DFT results

Q: What does HSE give for BeSiP2 (I-42d)?
A: The theoretical Eg^dir is 1.85 eV, the calculated density is 2.48 g cm⁻³ and the E_compound − E_competing phases is -148 meV atom⁻¹.

Task: estimate the r²SCAN's bands fitted to HSE06's (with spin-orbit coupling) result for Ge1 Sn1 Te2 (No. 160) (temperature: 900, bands: hse06, carriers: holes, doping: 19).
Answer: HSE06+SOC band gap of the bands used 0.45 eV